First-principles data

We ran PBEsol (partly with r²SCAN force constants) + T-matrix and Boltzmann transport on the Si_As defect in ZB gallium arsenide (charge -1, no free-carrier scattering) (remark: the same calculation in r2SCAN missed its lab check on dopants that give free carriers; the defect's scattering is probably a little low) and found that its threshold defect concentration (lowering the lattice thermal conductivity at 300 K by 10%) is 7.1e+19 cm⁻³.
When the P_Ge defect in diamond-cubic germanium in Fd-3m (charge +1, no free-carrier scattering) is calculated with PBEsol (partly with r²SCAN force constants) + T-matrix and Boltzmann transport (remark: the same calculation in r2SCAN missed its lab check on dopants that give free carriers; the host's gap nearly or wholly closes in this functional), the threshold defect concentration (lowering the lattice thermal conductivity at 300 K by 10%) is 8.8e+19 cm⁻³.
When the Mg_B defect in zinc-blende boron phosphide in F-43m (charge -1, no free-carrier scattering) is calculated with HSE06 (partly with r²SCAN force constants) + T-matrix and Boltzmann transport (remark: the same calculation in r2SCAN missed its lab check on dopants that give free carriers), the threshold defect concentration (lowering the lattice thermal conductivity at 300 K by 10%) is 1.7e+18 cm⁻³ and the threshold defect concentration (lowering the lattice thermal conductivity at 300 K by 50%) is 3.3e+19 cm⁻³.
We ran PBEsol (partly with r²SCAN force constants) + T-matrix and Boltzmann transport on Sn on In's site in zinc-blende InAs in F-43m (charge +1, no free-carrier scattering) (remark: the same calculation in r2SCAN missed its lab check on dopants that give free carriers; the defect's scattering is probably a little low; the host's gap nearly or wholly closes in this functional) and found that its threshold defect concentration (lowering the lattice thermal conductivity at 300 K by 10%) is 1.2e+20 cm⁻³.
We ran r²SCAN + T-matrix and Boltzmann transport on the Sb_In defect in cubic indium oxide (S6-symmetric In site, charge +2, no free-carrier scattering) (remark: this method missed its lab check on dopants that give free carriers; the defect's scattering is probably a little low) and found that its threshold defect concentration (lowering the lattice thermal conductivity at 300 K by 10%) is 2.6e+20 cm⁻³.
We ran PBEsol (partly with r²SCAN force constants) + T-matrix and Boltzmann transport on the O_i defect in zinc-blende GeSi in F-43m (ordered model, neutral) (remark: the same calculation in r2SCAN missed its lab check; from a small supercell, whose images affect the defect strongly; the real, disordered material conducts heat much less well; rough, as an atom is too loosely held to be harmonic) and found that its threshold defect concentration (lowering the lattice thermal conductivity at 300 K by 10%) is 1.1e+19 cm⁻³ and its threshold defect concentration (lowering the lattice thermal conductivity at 300 K by 50%) is 1.6e+20 cm⁻³.
When Mg on Ga's site in zinc-blende GaSb in F-43m (charge -1, no free-carrier scattering) is calculated with PBEsol (partly with r²SCAN force constants) + T-matrix and Boltzmann transport (remark: the same calculation in r2SCAN missed its lab check on dopants that give free carriers; the defect's scattering is probably a little low; the host's gap nearly or wholly closes in this functional), the threshold defect concentration (lowering the lattice thermal conductivity at 300 K by 10%) is 8.5e+18 cm⁻³ and the threshold defect concentration (lowering the lattice thermal conductivity at 300 K by 50%) is 1.6e+20 cm⁻³.
When Re on Al's site in wurtzite AlN in P63mc (charge +2, 2 unpaired electrons, no free-carrier scattering, averaged over directions) is calculated with r²SCAN + T-matrix and Boltzmann transport (remark: this method missed its lab check on dopants that give free carriers; the defect's scattering is probably a little low; leaves out scattering by the defect's spin or reorientation), the threshold defect concentration (lowering the lattice thermal conductivity at 300 K by 10%) is 1.4e+18 cm⁻³ and the threshold defect concentration (lowering the lattice thermal conductivity at 300 K by 50%) is 3.1e+19 cm⁻³.